DFT results

Na2CdSnSSe3 (space group Cm, monoclinic); PBEsol (remark: doubtful); static dielectric constant 8